First-principles data

Within PBEsol+DMFT, a neutral Fe vacancy (site 4 of 4) in MnFe9Co2 (space group P4/mmm) (24-atom cell) is found to have a maximum dynamically screened moment of a d shell in the paramagnetic state of 2.905 Bohr magnetons and a maximum equal-time d-shell moment of 3.280 Bohr magnetons. A neutral Al-on-Mn antisite in Mn2Cr3AlS8 (space group R-3m) (28-atom cell) was studied in PBEsol+DMFT, where its maximum dynamically screened moment of a d shell in the paramagnetic state equals 4.731 Bohr magnetons and its maximum equal-time d-shell moment equals 4.761 Bohr magnetons.